{"formula": "BiSbSeTe2", "sg": "R-3m", "xc": "HSE06+D3(BJ)", "theoretical band-gap energy [eV]": 0.49}
{"formula": "intermetallic TaNb3Ru4", "sg": "P4/mmm", "case": "(110)-oriented surface, d_slab = 10.7 Å", "xc": "PET-OMAD-S (machine-learned potential)", "surface formation energy [J/m^2]": 2.32}
{"formula": "strontium arsenide Sr3As2", "sg": "Immm", "case": "(010)-oriented surface, d_slab = 11.9 Å", "xc": "HSE", "theoretical band-gap energy [eV]": 0.79}
{"formula": "Zn2Sn2PBi2Sb", "sg": "P1", "xc": "DFT-LDA", "remark": "doubtful: it includes the strain energy of another functional's geometry", "energy of mixing ΔE_mix (reference states: Zn2Sn2PSb3 and Zn2Sn2PBi3, both in space group C2) [meV per atom]": -0.639}
{"formula": "GaAl6Sb7", "sg": "R3m", "case": "neutral Ga-on-Sb antisite (site 2 of 7), 42-atom cell, from the pure elements", "xc": "DFT-LDA", "remark": "doubtful: it includes the strain energy of another functional's geometry", "formation enthalpy [eV]": 2.03}
{"formula": "Ti3Ir2NiInAl2", "sg": "Amm2", "case": "(010) surface, 18.7 Å film", "xc": "HSE12s", "theoretical band-gap energy [eV]": 0.00}
{"formula": "FeGeOS", "sg": "P212121", "xc": "DFT-LDA", "remark": "doubtful: it includes the strain energy of another functional's geometry", "heat of formation [eV/atom]": -0.82}
{"formula": "intermetallic RuIrCu2Al8", "sg": "P422", "xc": "r²SCAN", "a [Å]": 5.969, "cell parameter along the c axis [Å]": 5.070}
{"formula": "Ba4P2S", "sg": "I41/amd", "case": "neutral vacant barium site (Va_Ba), 28-atom supercell, referenced to the pure elements", "xc": "GGA-PBEsol", "formation enthalpy [eV]": 4.37}
{"formula": "calcium magnesium molybdenum oxide Ca3MgMo4O16", "sg": "C2", "xc": "r²SCAN", "average distance from Mg to its 6 nearest neighbors [Å]": 2.194, "average distance from Ca to its 6 nearest neighbors [Å]": 2.351}
{"formula": "cadmium arsenide CdAs2", "sg": "I4122", "case": "scandium incorporated on the cadmium sublattice (Sc_Cd), site fraction 1/8", "xc": "r²SCAN", "ΔE_sub [eV]": -0.82}
{"formula": "gallium aluminum nitride Ga3AlN4", "sg": "R3m", "case": "sulfur incorporated on the nitrogen sublattice (S_N) (site 4 of 4), site fraction 1/16", "xc": "DFT-LDA", "theoretical largest spacing between adjacent energy levels near the Fermi level [eV]": 1.563, "theoretical HOMO-LUMO gap [eV]": 0.000, "experimental value": "Al0.25Ga0.75N (alloy, amorphous): optical gap 4.1 eV (film, from transmission cutoff near 300 nm, UV-visible transmission)"}
{"formula": "TiCoNi2Si2", "sg": "P21/m", "xc": "GGA-PBEsol", "density of states within about 0.4 eV of the Fermi energy [states/eV per atom]": 0.669, "polycrystalline shear modulus in the Voigt-Reuss-Hill approximation [GPa]": 85.23, "polycrystalline Young's modulus (Hill) [GPa]": 225.0, "VRH Poisson's ratio": 0.320, "speed of sound (longitudinal, polycrystalline) [km/s]": 6.968, "transverse acoustic velocity v_T in polycrystalline form [km/s]": 3.586}
{"formula": "zirconium cobalt germanide Zr2CoGe", "sg": "P21/m", "case": "(100)-oriented surface, d_slab = 10.1 Å", "xc": "HSE", "work function [eV]": 3.43}
{"formula": "intermetallic La3Ir3Ga2", "sg": "P21/m", "case": "neutral vacant lanthanum site (Va_La) (8-fold site), 32-atom supercell, referenced to the pure elements", "xc": "PET-OMat-S (machine-learned potential)", "formation enthalpy [eV]": 3.08}
{"formula": "SiAsS", "case": "neutral vacant silicon site (Va_Si) in a sheet, 36-atom simulation cell", "xc": "GGA-PBEsol", "valence band maximum below the vacuum level [eV]": 5.28}